First-principles data

With r²SCAN, we obtain for CmW4C4 [I4/m] a density of 14.98 g/cm³, an energy above competing phases of 61 meV/atom, a cohesive energy of 7.49 eV/atom and a states at Fermi level of 0.46 per eV per atom.

With vdW-DF-cx, we obtain for MgAl2H8 [C2] (no spin) a density of 1.21 g/cm³. Experiment gives MgAl2H8 (P-3m1) a density of 1.1 g/cm³.

With HSE, we obtain for AlBO3 [P21/c] a calculated least direct gap of 8.36 eV and a density of 3.71 g/cm³.

Calculations on Gd2Mg3Au5 [R-3m] with r2SCAN+rVV10 yield a formation energy of -0.70 eV/atom.

With HSEsol, we obtain for Ga2TeS2 [I4_1md] a calculated least direct gap of 3.11 eV, a density of 4.36 g/cm³ and an energy above competing phases of -19 meV/atom.

With r²SCAN, we obtain for CoBe4Si [F-43m] a calculated band gap of 0.00 eV.

Calculations on K2PtS2 [Immm] with HSE yield a calculated least direct gap of 3.09 eV.

With r²SCAN, we obtain for BaMg15Se16 [I-43m] a density of 3.35 g/cm³, an energy above competing phases of 47 meV/atom and a cohesive energy of 3.61 eV/atom.